Simulation summary

orthorhombic GaGe₂Pt₈ [No. 71]
functional: r2SCAN
ΔHf: -0.35 eV per atom

orthorhombic Cd₂O₄Pt [No. 65]
functional: r2SCAN
ΔHf: -1.04 eV per atom

orthorhombic Hf₂Ir₆Sc₃Zr [No. 65]
functional: HSE06
ΔHf: -1.12 eV per atom

trigonal CeLi₂N₂ [No. 164]
functional: r²SCAN+D4
ΔHf: -1.22 eV per atom